| crystal | system | functional | remark | reactive adsorption energy from the gas (negative if exothermic) [eV] |
|---|---|---|---|---|
| CF2 adsorbate on a hydroxylated monoclinic ZrO2(-111) surface with a bridging OH coverage of 4.5 per nm² | coverage 0.75 per nm², reacted: split into CHOF (with OH from the surface, on Zr) and F (on Zr), 1 C-F bond opened | HSE06-D3//r²SCAN+rVV10 | not checked against measurements; other products may be lower | -1.97 |
| SF4 on a (2×2)-O overlayer at hcp hollows on Ru(0001), θ_O = 1/4 ML | coverage 0.99 per nm², reacted: split into SF3 (on Ru) and F (on Ru), 1 S-F bond opened | r²SCAN+rVV10 | not checked against measurements; other products may be lower | -1.92 |
| SiH3(NMe2) adsorbed on bare Si(100), with buckled dimers (p(2×2)) | coverage 0.85 per nm², reacted: split into SiH3 (on Si) and C2H6N (on Si), 1 Si-N bond opened | RPBE-D3//r²SCAN+rVV10 | the same calculation in r2SCAN+rVV10 missed its lab check; other products may be lower | -2.15 |
| Cl2 on clean monoclinic HfO2(-111) | coverage 0.76 per nm², reacted: split into Cl (on O) and Cl (on Hf), 1 Cl-Cl bond opened | HSE06-D3//r²SCAN+rVV10 | not checked against measurements; other products may be lower | -1.52 |